crystal	space group	functional	remark	result
hexagonal Ti2Ta5V2Ge3C6	P63/mmc	DFT-r2SCAN	the magnetic order is undecided	net magnetization 0.05 μB per atom
film of TiW(110) [bcc (110)] on tetragonal ZrO2(100)	-	r2SCAN+rVV10	this method failed a lab check: work of separation	interface separation energy 2.29 J m-2